DFT results

Q: What does r2SCAN give for ScMn2SiC (Cmcm)?
A: The d ln μ/d ln V of the magnetic moment μ is 1.99 and the bulk modulus B is 155 GPa.

Task: estimate the r2SCAN result for Ba2Mn2P2N (C2/m).
Answer: d ln μ/d ln V of the magnetic moment μ 0.62 and bulk modulus B 55.0 GPa

Task: estimate the r2SCAN result for Cr3PdB3 (Cmcm).
Answer: d ln μ/d ln V of the magnetic moment μ 2.23 and bulk modulus B 168 GPa

Q: What does r2SCAN+U give for Pb2ZnFeO6 (R3)?
A: The d ln μ/d ln V of the magnetic moment μ is 0.02 and the bulk modulus B is 125 GPa.

Q: What does r2SCAN give for FeIrAl2 (I4/mmm)?
A: The d ln μ/d ln V of the magnetic moment μ is 2.52 and the bulk modulus B is 199 GPa.

Q: What does r2SCAN give for Ba5Sr12Ca (Cmmm)?
A: The d ln μ/d ln V of the magnetic moment μ is 0.13 and the bulk modulus B is 11.1 GPa.

Q: What does r2SCAN give for ZrCo4Zn (F-43m)?
A: The d ln μ/d ln V of the magnetic moment μ is 1.25 and the bulk modulus B is 164 GPa.

Task: estimate the r2SCAN result for La2CoPtC (P4/mmm).
Answer: d ln μ/d ln V of the magnetic moment μ 2.38 and bulk modulus B 100 GPa

Q: What does r2SCAN give for TiV4Al (Cmmm)?
A: The d ln μ/d ln V of the magnetic moment μ is 3.06 and the bulk modulus B is 126 GPa.

Q: What does r2SCAN give for Mn5Fe (Cmmm)?
A: The d ln μ/d ln V of the magnetic moment μ is 0.83 and the bulk modulus B is 81.7 GPa.

Q: What does r2SCAN give for Nb6AlSb (Pm-3)?
A: The d ln μ/d ln V of the magnetic moment μ is 1.25 and the bulk modulus B is 172 GPa.

Task: estimate the r2SCAN result for V2CoNi (P4/mmm).
Answer: d ln μ/d ln V of the magnetic moment μ 3.85 and bulk modulus B 211 GPa

Task: estimate the r2SCAN+U result for Mn2Fe3Sb(PO4)6 (R3).
Answer: d ln μ/d ln V of the magnetic moment μ 0.07 and bulk modulus B 138 GPa

Task: estimate the r2SCAN result for MnPt5Bi (P4/mmm).
Answer: d ln μ/d ln V of the magnetic moment μ 0.34 and bulk modulus B 172 GPa

Task: estimate the r2SCAN result for ordered Zr0.5Ti0.5Cu2 (P4/mmm).
Answer: d ln μ/d ln V of the magnetic moment μ 3.75 and bulk modulus B 141 GPa

Q: What does r2SCAN+U give for AlMoO3 (P21/m)?
A: The d ln μ/d ln V of the magnetic moment μ is 0.58 and the bulk modulus B is 115 GPa.

Task: estimate the r2SCAN+U result for Ag3Ni3TeO8 (C2/m).
Answer: d ln μ/d ln V of the magnetic moment μ 0.03 and bulk modulus B 111 GPa

Q: What does r2SCAN give for NbFeNiRu (Pmmm)?
A: The d ln μ/d ln V of the magnetic moment μ is 1.26 and the bulk modulus B is 214 GPa.

Task: estimate the r2SCAN result for MnAu8Al2 (P-1).
Answer: d ln μ/d ln V of the magnetic moment μ 0.18 and bulk modulus B 122 GPa

Q: What does r2SCAN give for La6PtIn2 (P-62m)?
A: The d ln μ/d ln V of the magnetic moment μ is 2.67 and the bulk modulus B is 37.5 GPa.

Q: What does r2SCAN give for MnRu5Al4 (P4/mmm)?
A: The d ln μ/d ln V of the magnetic moment μ is 1.82 and the bulk modulus B is 217 GPa.

Task: estimate the r2SCAN result for MnAuAl (P63/mmc).
Answer: d ln μ/d ln V of the magnetic moment μ 0.44 and bulk modulus B 117 GPa

Q: What does r2SCAN give for Sr3CaMg (C2/m)?
A: The d ln μ/d ln V of the magnetic moment μ is 0.77 and the bulk modulus B is 14.9 GPa.

Q: What does r2SCAN give for NdCoGe2 (Cmcm) (remark: 4f moments left out)?
A: The d ln μ/d ln V of the magnetic moment μ is 21.3 and the bulk modulus B is 92.5 GPa.